Formula	Symmetry	Case	Theory	Remark	Result
AlYCO	P63mc, no. 186	neutral vacancy on the carbon sublattice, 32-atom simulation cell	DFT (LDA)	-	net spin moment of the cell 0.096 μB; largest spin moment on one atom 0.023 μB
Hf2SrBa2O7	I4/mmm, no. 139	neutral strontium-on-hafnium antisite, 24-atom simulation cell	DFT (PBEsol)	-	net spin moment of the cell 2 μB; largest spin moment on one atom 0.295 μB
TiCaO3	Imma, no. 74	arsenic on the oxygen site (4-fold site), site fraction 1/24	DFT (r2SCAN)	-	net spin moment of the cell 1 μB; largest spin moment on one atom 0.375 μB
IrTe6I3	R-3c, no. 167	iron on the iridium site, site fraction 1/4	rev-vdW-DF2	-	net spin moment of the cell 1.014 μB; largest spin moment on one atom 1.236 μB
orthorhombic ZnSiN2	Pna21, no. 33	vanadium on the silicon site, site fraction 1/8	DFT (PBEsol)	-	net spin moment of the cell 1 μB; largest spin moment on one atom 0.764 μB
Sb2VO5	P-1, no. 2	germanium on the antimony site, site fraction 1/8	RS-DDH	-	net spin moment of the cell 1 μB; largest spin moment on one atom 0.984 μB
double perovskite La2MgGeO6	-	bismuth on the germanium site, site fraction 1/7	DFT (r2SCAN)	-	net spin moment of the cell 1 μB; largest spin moment on one atom 0.186 μB
AlPtMnTi	F-43m, no. 216	scandium on the titanium site, site fraction 1/8	DFT (r2SCAN)	doubtful: the moment doesn't fit the electron count, so bands are partly filled on this k-mesh	net spin moment of the cell 0.778 μB; largest spin moment on one atom 0.153 μB
MgRa2Sb2	Ibam, no. 72	tin on the antimony site, site fraction 1/12	TASK	-	net spin moment of the cell 1.031 μB; largest spin moment on one atom 0.287 μB
Co3RhN	Pm-3m, no. 221	carbon on the nitrogen site, site fraction 1/8	DFT (r2SCAN)	doubtful	net spin moment of the cell 52.77 μB
8H-ZnS	-	vanadium on the zinc site (site 2 of 4), site fraction 1/24	r2SCAN+D3(BJ)-ATM	-	net spin moment of the cell 3 μB; largest spin moment on one atom 2.376 μB
rutile IrO2	-	vanadium on the iridium site, site fraction 1/8	DFT (r2SCAN)	doubtful	net spin moment of the cell 1.781 μB